First-principles data

Formula, Symmetry, Method, Result
tetragonal Mn2Co2NiSb2, P-4m2, r²SCAN, density 8.40 g/cm³; energy above competing phases 51 meV/atom; cohesive energy 3.87 eV/atom; states at Fermi level 0.33 per eV per atom
HfS3, P21/m, r2SCAN+rVV10, volume 20.4 Å³/atom